At the HSE12s level, a (100)-oriented FeIr₂ surface (space group C2/m) (4.7 Å film) (remark: not the ground state) shows a computed bandgap energy of 0.00 eV. According to r²SCAN, Pd₉AgSn₂ (space group P4/mmm) has an a of 4.019 Å and a length of lattice vector c of 11.77 Å. According to PBEsol, a (112̄0)-oriented YPt₂Al surface (space group R3̄m) (4.3 Å film) has a work function of 4.29 eV. At the PBEsol level, Sb substituting for Se in MgIn2Se4 (space group Fd-3m) (3.12% Sb) shows an a of 11.32 Å, an average nearest-neighbor distance at the 4-coordinate dopant site of 2.844 Å and a lattice volume change on a per-atom basis of 0.800 %.